With DFT-HSE06, we obtain for a Sb-on-Al substitution in GaAl₃P₄ in P-43m (ordered compound, μi set to the pure elements) (remark: not checked against measurements) a defect formation energy at mid-gap of 3.08 eV, an equilibrium charge state for a mid-gap Fermi level of 2 e, a formation energy at the VBM for charge state +2 of 0.77 eV, a formation energy at the VBM for charge state +1 of 2.05 eV and a formation energy at the VBM for charge state 0 of 3.75 eV.

With r2SCAN with HSE06 band edges, we obtain for a Zr-on-Si substitution in Si₂CN₄ in Aea2 (atoms exchanged with reservoirs of the pure elements) (remark: not converged with the cell's size; not checked against measurements) a defect formation energy at mid-gap of 0.02 eV and an equilibrium charge state for a mid-gap Fermi level of 0.00 e.

With DFT-HSE06, we obtain for a F-on-As substitution in Al₂SbAs in P-4m2 (ordered compound, μi set to the pure elements) (remark: not checked against measurements) a defect formation energy at mid-gap of -1.31 eV, an equilibrium charge state for a mid-gap Fermi level of 0.00 e, a formation energy at the VBM for charge state +2 of -2.13 eV and a formation energy at the VBM for charge state 0 of -1.31 eV.

Calculations on a Zr-on-Zn substitution in MgZnSe₂ in P-4m2 (ordered compound, μi set to the pure elements) with r2SCAN+rVV10 with HSE06 band edges (remark: not checked against measurements) yield a defect formation energy at mid-gap of -0.21 eV and an equilibrium charge state for a mid-gap Fermi level of 2 e.

With r2SCAN+rVV10 with HSE06 band edges, we obtain for vanadium (V, which isn't a vacancy) on As's site in As2Se3 in C2/m (on the 4i site with 6 Se neighbours at a mean 2.68 Å, in the growth that favours it most, with chemical potentials relative to the elements of -2.25 eV for V and 0 eV for As) (remark: not checked against measurements) a defect formation energy at mid-gap of 0.03 eV.

Calculations on an Ag-on-Hf substitution in t-HfO₂ (atoms exchanged with reservoirs of the pure elements) with rev-vdW-DF2 with HSE06 band edges (remark: not checked against measurements) yield a defect formation energy at mid-gap of 9.34 eV and an equilibrium charge state for a mid-gap Fermi level of -3 e.

With rev-vdW-DF2 with HSE06 band edges, we obtain for an Ir-on-Ti substitution in rhombohedral BaTiO₃ (atoms exchanged with reservoirs of the pure elements) (remark: not checked against measurements) a defect formation energy at mid-gap of 7.74 eV and an equilibrium charge state for a mid-gap Fermi level of -1 e.

With rev-vdW-DF2 with HSE06 band edges, we obtain for interstitial Ti in cubic La2O3 in Ia-3 (with the pure elements as reservoirs) (remark: a lower state may be missing; an unsure finite-size correction; not checked against measurements) a defect formation energy at mid-gap of -1.31 eV and an equilibrium charge state for a mid-gap Fermi level of 4 e.

Calculations on an Ir-on-Al substitution in InAl₃As₄ in P-43m (ordered compound, μi set to the pure elements) with rev-vdW-DF2 with HSE06 band edges (remark: not checked against measurements) yield a defect formation energy at mid-gap of 2.80 eV and an equilibrium charge state for a mid-gap Fermi level of 0.00 e.

With DFT-HSE06, we obtain for a Ce-on-Al substitution in YAl₃N₄ in Cm (chemically ordered alloy, 2a site, 4 N neighbors, mean bond length 1.96 Å, elemental reservoirs) (remark: a hybrid suits this metal reservoir poorly; not checked against measurements) a defect formation energy at mid-gap of -0.30 eV, an equilibrium charge state for a mid-gap Fermi level of 0.00 e, a formation energy at the VBM for charge state +1 of -1.89 eV, a formation energy at the VBM for charge state 0 of -0.30 eV and a formation energy at the VBM for charge state -3 of 10.84 eV.

Calculations on an interstitial Ar atom in BiSbTe₃ in P2/m (ordered compound, μi set to the pure elements) with DFT-HSE06 (remark: an unsure finite-size correction; a lower state may be missing; not checked against measurements) yield a defect formation energy at mid-gap of 2.07 eV, an equilibrium charge state for a mid-gap Fermi level of 0.00 e and a formation energy at the VBM for charge state 0 of 2.07 eV.

Calculations on an interstitial Mn atom in Zn₄SeS₃ in P-43m (ordered compound, μi set to the pure elements) with rev-vdW-DF2 with HSE06 band edges (remark: a lower state may be missing; not checked against measurements) yield a defect formation energy at mid-gap of 2.00 eV and an equilibrium charge state for a mid-gap Fermi level of 2 e.

With rev-vdW-DF2 with HSE06 band edges, we obtain for Ca on Hf's site in 1T-HfS2 in P-3m1 (with the pure elements as reservoirs) (remark: not checked against measurements) a defect formation energy at mid-gap of 1.69 eV and an equilibrium charge state for a mid-gap Fermi level of -2 e.

With rev-vdW-DF2 with HSE06 band edges, we obtain for a Zr-on-Al substitution in Ga₃AlP₄ in P-43m (ordered compound, μi set to the pure elements) (remark: not checked against measurements) a defect formation energy at mid-gap of 1.29 eV and an equilibrium charge state for a mid-gap Fermi level of 1 e.

Calculations on interstitial Ru in luzonite Ga3AlAs4 in P-43m (an ordered alloy, with the pure elements as reservoirs) with DFT-HSE06 (remark: a lower state may be missing; a hybrid suits this metal reservoir poorly; not checked against measurements) yield a defect formation energy at mid-gap of 2.27 eV, an equilibrium charge state for a mid-gap Fermi level of 0.00 e, a formation energy at the VBM for charge state +2 of 1.24 eV, a formation energy at the VBM for charge state +1 of 1.57 eV and a formation energy at the VBM for charge state 0 of 2.27 eV.

Calculations on Gd on Mg's site in MgZn3Se4 in P-43m (an ordered alloy, with the pure elements as reservoirs) with rev-vdW-DF2 with HSE06 band edges (remark: the guest's 4f shell is frozen; not checked against measurements) yield a defect formation energy at mid-gap of -0.47 eV and an equilibrium charge state for a mid-gap Fermi level of 1 e.

With rev-vdW-DF2 with HSE06 band edges, we obtain for Rh on Pb's site in Pb2ZrTiO6 in R3m (on the 3a site with 9 O neighbours at a mean 2.77 Å, with the pure elements as reservoirs) (remark: not checked against measurements) a defect formation energy at mid-gap of 2.55 eV and an equilibrium charge state for a mid-gap Fermi level of -1 e.

With r2SCAN with HSE06 band edges, we obtain for a Zn-on-Zr substitution in ZrO₂ in Pca2₁ (atoms exchanged with reservoirs of the pure elements) (remark: not checked against measurements) a defect formation energy at mid-gap of 7.31 eV and an equilibrium charge state for a mid-gap Fermi level of -2 e.

Calculations on Li on Zr's site in HfZrO4 in P21 (an ordered alloy, in the growth that favours it most, with chemical potentials relative to the elements of -2.77 eV for Li and -9.04 eV for Zr) with r2SCAN with HSE06 band edges (remark: not checked against measurements) yield a defect formation energy at mid-gap of 0.33 eV.

With r2SCAN with HSE06 band edges, we obtain for an interstitial Co atom in cubic Dy₂O₃ (atoms exchanged with reservoirs of the pure elements) (remark: a lower state may be missing; the guest's 4f shell is frozen; not checked against measurements) a defect formation energy at mid-gap of 1.99 eV and an equilibrium charge state for a mid-gap Fermi level of 1 e.

Calculations on a Pt-on-Sb substitution in antimonselite (Sb₂Se₃) (at the 4c position, 6 × Se at ⟨d⟩ = 2.95 Å, Δμ = 0 for every species exchanged, relative to its elemental phase) with rev-vdW-DF2 with HSE06 band edges (remark: not checked against measurements) yield a defect formation energy at mid-gap of 0.68 eV and an equilibrium charge state for a mid-gap Fermi level of -1 e.

Calculations on a Cl-on-As substitution in Al₈SbAs₇ in F-43m (ordered alloy, 24g site, 4 Al nearest neighbours at a mean 2.47 Å, elemental reservoirs) with rev-vdW-DF2 with HSE06 band edges (remark: not checked against measurements) yield a defect formation energy at mid-gap of 0.57 eV and an equilibrium charge state for a mid-gap Fermi level of 0.00 e.

With DFT-HSE06, we obtain for a Ca-on-Zn substitution in ZnTe (atoms exchanged with reservoirs of the pure elements) (remark: not checked against measurements) a defect formation energy at mid-gap of -0.98 eV, an equilibrium charge state for a mid-gap Fermi level of 0.00 e and a formation energy at the VBM for charge state 0 of -0.98 eV.

With rev-vdW-DF2 with HSE06 band edges, we obtain for a Sb-on-Si substitution in zircon (ZrSiO₄) (atoms exchanged with reservoirs of the pure elements) (remark: not converged with the cell's size; not checked against measurements) a defect formation energy at mid-gap of 7.49 eV and an equilibrium charge state for a mid-gap Fermi level of 1 e.

With DFT-HSE06, we obtain for a Pd-on-Zn substitution in zincblende ZnS in F-43m (atoms exchanged with reservoirs of the pure elements) (remark: a hybrid suits this metal reservoir poorly; not checked against measurements) a defect formation energy at mid-gap of 2.58 eV, an equilibrium charge state for a mid-gap Fermi level of -1 e, a formation energy at the VBM for charge state +1 of 2.13 eV, a formation energy at the VBM for charge state 0 of 2.61 eV, a formation energy at the VBM for charge state -1 of 4.27 eV and a formation energy at the VBM for charge state -2 of 7.37 eV.

Calculations on a Na-on-Bi substitution in orthorhombic SrBi₂Ta₂O₉ in Cmc2₁ (atoms exchanged with reservoirs of the pure elements) with r2SCAN with HSE06 band edges (remark: not checked against measurements) yield a defect formation energy at mid-gap of 0.34 eV and an equilibrium charge state for a mid-gap Fermi level of -2 e.

With rev-vdW-DF2 with HSE06 band edges, we obtain for a Sr-on-Ta substitution in LiNbO3-type LiTaO₃ (atoms exchanged with reservoirs of the pure elements) (remark: not converged with the cell's size; not checked against measurements) a defect formation energy at mid-gap of 5.54 eV and an equilibrium charge state for a mid-gap Fermi level of -3 e.

With DFT-HSE06, we obtain for a Se-on-N substitution in cubic BN (atoms exchanged with reservoirs of the pure elements) (remark: not checked against measurements) a defect formation energy at mid-gap of 9.01 eV, an equilibrium charge state for a mid-gap Fermi level of 1 e and a formation energy at the VBM for charge state +1 of 6.11 eV.

Calculations on a Pd-on-Mg substitution in Mg₃CdTe₄ in P-43m (ordered compound, μi set to the pure elements) with r2SCAN+rVV10 with HSE06 band edges (remark: not checked against measurements) yield a defect formation energy at mid-gap of 3.13 eV and an equilibrium charge state for a mid-gap Fermi level of 0.00 e.

With rev-vdW-DF2 with HSE06 band edges, we obtain for interstitial Li in zinc-blende AlP in F-43m (with the pure elements as reservoirs) (remark: a lower state may be missing; not checked against measurements) a defect formation energy at mid-gap of -0.55 eV and an equilibrium charge state for a mid-gap Fermi level of 1 e.

With rev-vdW-DF2 with HSE06 band edges, we obtain for an Au-on-B substitution in cubic BAs in F-43m (atoms exchanged with reservoirs of the pure elements) (remark: not converged with the cell's size; not checked against measurements) a defect formation energy at mid-gap of 3.77 eV and an equilibrium charge state for a mid-gap Fermi level of 0.00 e.

With r2SCAN with HSE06 band edges, we obtain for interstitial Li in MgZnO2 in Pmc21 (an ordered alloy, with the pure elements as reservoirs) (remark: a lower state may be missing; not checked against measurements) a defect formation energy at mid-gap of -1.41 eV and an equilibrium charge state for a mid-gap Fermi level of 1 e.